C$_{10}$H$_8$CdN$_2$O$_2$S$_2$ (P2$_1$/c, No. 14)
functional: r2SCAN+rVV10
average electron effective mass: 5.10 m0

niobium(IV) iodide (NbI$_4$) (Cmc2$_1$, No. 36)
functional: r2SCAN+rVV10
average electron effective mass: 1.80 m0

BaKO$_4$Pa (I4mm, No. 107)
functional: DFT (r2SCAN)
average electron effective mass: 38.00 m0

Na$_3$Sc$_3$Se$_8$U (R-3m, No. 166)
functional: r2SCAN+rVV10
average electron effective mass: 7.20 m0